{"formula": "As dangling bond (backed by two Ga and one Al) with S in place of the As near the interface of Al2O3 on As-terminated GaAs(001)", "case": "within GaAs at 1.0 Å from interface 2, formed by Al₂O₃ and the lower GaAs(001) surface terminated by arsenic", "xc": "TASK", "remark": "one site in one model; one charge is only metastable; the carrier is trapped on other atoms nearby; the same calculation in HSE06 missed its lab check", "trap energy ET − EV for the +2/+1 transition, with respect to the GaAs valence band [eV]": -0.41, "trap energy ET − EV for the +1/0 transition, with respect to the GaAs valence band [eV]": -0.07}